Task: estimate the HSE06 (partly with r2SCAN force constants) + T-matrix and Boltzmann transport result for tin substituting for carbon in 3C-SiC (neutral charge state) (remark: the same calculation in r2SCAN missed its lab check; may not be converged in the phonon mesh; rough, as it's largely extrapolated to long waves).
Answer: lattice thermal conductivity at 300 K (1e21 defects/cm³) 57.0 W/(m K)